DFT results

Within GGA-PBEsol, Ge_Te[0] in a sheet of ordered GeS₀.₅Se₀.₂₅Te₀.₂₅ (32-atom cell) is found to have a workfunction of 4.47 eV.

Cu₄Zr₃Pd (Im-3m, no. 229) was studied in r²SCAN, where its DOS near E_F (about ±0.4 eV) equals 0.838 states/eV per atom.

Within LDA+U, Ti_Cr in CuCrGe₂O₆ (R3, no. 146) (1 in 4) is found to have a total spin magnetic moment of the cell of 10 μ_B and a largest atomic spin magnetic moment of 3.146 μ_B.

Within GGA-PBE, a (001)-oriented surface of ordered Ge₀.₅Si₀.₅O₂ (P2₁, no. 4) (7.1 Å film) is found to have a mean nearest-neighbor separation of 1.649 Å, a slab thickness d between the centres of the outermost atoms of 6.791 Å and a shortest interatomic contact of 1.637 Å.